Simulation summary

bare wurtzite ZnO(10-10), C atom (in C2H3O2; bonded to 2 O and C) of reacted acetic acid (split into C2H3O2 (on Zn) and H (on O)), coverage 0.75 per nm² / HSE06 ΔSCF on r²SCAN+rVV10 geometries (remark: not checked against measurements; other products may be lower; less sure, as electrons probably drifted into a level that the hole pulls down) / core-level C 1s binding-energy shift (relative to C bonded to 2 O and C in gaseous AcOH) -1.54 eV
α-cristobalite SiO2(101) with 4.9 single silanols per nm², C atom (in C4H11N2Sb; bonded to 2 H and N) of the adsorbed product of the step O-Sb(NMe2)2* + H → O-Sb(NMe2)(NMeCH2)* + H2 (earlier: Sb(NMe2)3 binds at O-H and loses NMe2 as HNMe2), coverage 0.61 per nm² / PBEsol ΔSCF on r²SCAN+rVV10 geometries (remark: not checked against measurements; the product may have lower forms; less sure, as electrons probably drifted into a level that the hole pulls down; about the mean of a spin-split line) / core-level C 1s binding-energy shift (relative to C bonded to 3 H and N in gaseous Sb(NMe2)3) -0.62 eV
pristine monoclinic HfO₂(1̄11), C atom (in C2H5; bonded to 3 H and C) of the adsorbed product of the step GaEt3 → GaEt2* + Et*, surface concentration Γ = 0.76 nm⁻² / HSE06 ΔSCF on r²SCAN+rVV10 geometries (remark: not checked against measurements; the product may have lower forms) / core-level C 1s binding-energy shift (relative to C bonded to 3 H and C in gaseous GaEt3) -1.01 eV
pristine W(110), C atom (bonded to 3 H and Si; one of 3 alike) of intact adsorbed trimethyl(pyrrolidino)silane, surface concentration Γ = 0.88 nm⁻² / r²SCAN ΔSCF on r²SCAN+rVV10 geometries (remark: not checked against measurements) / core-level C 1s binding-energy shift (relative to C bonded to 3 H and Si in gaseous SiMe3(NC4H8), after adding the adsorbate-free surface's work function) -0.42 eV / initial-state part of the C 1s shift (relative to C bonded to 3 H and Si in gaseous SiMe3(NC4H8), after adding the adsorbate-free surface's work function) 1.77 eV / final-state (screening) part of the C 1s shift (relative to C bonded to 3 H and Si in gaseous SiMe3(NC4H8), after adding the adsorbate-free surface's work function) -2.19 eV